Q: What does r²SCAN+U give for tetragonal SrCaCu2O4 (I4/mmm)?
A: The net moment is 0.0 μB per atom.

Task: estimate the r²SCAN with spin–orbit coupling result for tetragonal Cu2MnSiTe4 (I-42m).
Answer: magnetic anisotropy constant 0.20 MJ/m³ and magnetic anisotropy energy 0.26 meV per magnetic atom

Experimentally, CrF3 (rhombohedral, R-3c) has a density of 3.8 g/cm³.
Q: What does r²SCAN+U give for CrF3 (Pnma)?
A: The energy above hull is 5 meV/atom and the density is 3.79 g/cm³.

Task: estimate the r2SCAN result for Ta2CrRu (P4/mmm) (remark: metallic, and in good metals electrons carry most of the heat).
Answer: bulk over shear modulus 2.31, longitudinal sound speed 5.37 km/s, transverse sound speed 2.81 km/s, mean sound speed 3.14 km/s, Debye temperature 379 K and minimum lattice thermal conductivity 1.0 W/(m K)

Q: What does r2SCAN give for Sc4Sb2N (I4/mmm)?
A: The unscreened plasma energy of free electrons is 3.09 eV, the least unscreened plasma energy over polarisations is 2.54 eV, the lowest plasmon is 15.51 eV, the sunlight absorbed by an opaque piece is 54 %, the daylight through a 10 nm film is 50 % and the width of hyperbolic range is 0.00 eV.

Task: estimate the r2SCAN result for monoclinic Mg2ZnS3 (Cc).
Answer: electron mass (at 22° from the normal to the ab plane) 0.26 m_e, electron mass (at 22° from a) 0.27 m_e and electron mass (along b) 0.27 m_e

Task: estimate the r2SCAN result for VCrIrSi (F-43m).
Answer: elastic constant (C11) 439 GPa, elastic constant (C12) 191 GPa and elastic constant (C44) 105 GPa

Task: estimate the r2SCAN result for CoIr2Zn (R3m).
Answer: bulk modulus 254 GPa

Q: What does r²SCAN+rVV10 give for trigonal SnSb2Te3 (P-3m1)?
A: The states at the Fermi level per eV per atom of its element (Sn 5s) is 0.37, the states at the Fermi level per eV per atom of its element (Sn 5p) is 0.11, the states at the Fermi level per eV per atom of its element (Sb 5s) is 0.097, the states at the Fermi level per eV per atom of its element (Sb 5p) is 0.24, the states at the Fermi level per eV per atom of its element (Te 5s) is 0.012 and the states at the Fermi level per eV per atom of its element (Te 5p) is 0.57.

Q: What does r2SCAN give for monoclinic Rb2TlF3 (C2/m)?
A: The energy above hull is 18 meV/atom, the cohesive energy is 3.56 eV/atom, the density is 5.42 g/cm³ and the formation energy with spin-orbit coupling is -2.493 eV/atom.

Q: What does r2SCAN give for the 119Sn Mössbauer spectrum of CuSnAs2 (I-42d)?
A: The isomer shift against CaSnO3 or SnO2 (Sn) is 2.00 mm/s, the quadrupole splitting (Sn) is -0.04 mm/s, the field gradient Vzz (Sn) is 0.53 ×10²¹ V/m² and the field gradient's asymmetry (Sn) is 0.00.

Q: What does r²SCAN+rVV10 give for monoclinic Gd2Ag2TeSe3 (Cm)?
A: The energy above hull is 74 meV/atom, the cohesive energy is 4.50 eV/atom, the density is 7.17 g/cm³ and the formation energy with spin-orbit coupling is -1.307 eV/atom.